First-principles data

[r²SCAN+U] orthorhombic CoMnFe2O6 (space group Ibca): largest atomic moment = 3.93 μB, magnetisation = 0.00 T, lead of parallel spins over the best other order = -52 meV per magnetic atom
[r²SCANh] tetragonal Li5AuO4 (space group I-4): calculated least direct gap = 3.77 eV, density = 5.14 g/cm³
[r²SCAN+rVV10] monoclinic MgMnP2S6 (space group C2): formation energy = -0.8 eV per atom
[PBE] TiOs2Si2 (space group I4/mmm): net magnetic moment = 0.0 μB per atom
[r2SCAN] orthorhombic LuCoGeSi (space group Cmcm): net magnetic moment = 0.0 μB per atom
[r²SCAN+rVV10] rhombohedral BAsO3 (space group R3): net magnetic moment = 0.0 μB per atom
[r²SCAN+U] Ca2Fe2O5 (space group C2/c): calculated band gap = 2.6 eV
[r2SCAN] tetragonal NbSn13 (space group P4/m): formation energy = 0.1 eV per atom
[r2SCAN] cubic U4PdGa12 (space group Im-3m): volume = 19 Å³ per atom
[r2SCAN] BaNi4Se6 (space group C2/m): density = 5.70 g/cm³, energy above competing phases = 77 meV/atom, cohesive energy = 3.91 eV/atom
[r²SCAN+U] VO(AsO4) (space group P1): density = 3.79 g/cm³
[r²SCAN+U] monoclinic FeO (space group P21/c): calculated least direct gap = 1.31 eV
[r2SCAN] trigonal MgAgAu (space group P-3m1): shear modulus = 22.1 GPa, Young's modulus = 61 GPa
[r2SCAN] CsCa(OH)3 (space group P63/m): net magnetic moment = 0.0 μB per atom
[r²SCAN+U] orthorhombic GaVO4 (space group C2221): volume = 18 Å³ per atom
[r²SCAN+U] tetragonal SrV4O9 (space group P4/n): largest altermagnetic splitting = 0.07 eV, mean altermagnetic splitting = 0.024 eV, lead of the best altermagnetic order over the best other = -0.1 meV per magnetic atom
[r²SCAN+D4] ZnCN2 (space group Cm): formation energy = -0.1 eV per atom
[r²SCAN+rVV10] orthorhombic GdAsO4 (space group Cmcm): shear modulus = 46 GPa, Young's modulus = 122 GPa
[r²SCAN+rVV10] triclinic KTaSiS5 (space group P-1): formation energy = -1.1 eV per atom
[r2SCAN] TaV2H2 (space group P-6m2): calculated band gap = 0.0 eV
[r2SCAN] tetragonal Li2FeCrO4 (space group P-4m2): net magnetic moment = 0.0 μB per atom
[PBE] hexagonal CeCuGe (space group P63/mmc): density = 7.39 g/cm³, energy above competing phases = -52 meV/atom, cohesive energy = 4.46 eV/atom, states at Fermi level = 1.56 per eV per atom
[r²SCAN+rVV10] tetragonal Ca4P2O (space group I4/mmm): density = 2.64 g/cm³, energy above competing phases = -42 meV/atom, cohesive energy = 4.62 eV/atom
[r²SCAN+rVV10] orthorhombic Cs2Ag2CrS4 (space group Fddd): volume = 28 Å³ per atom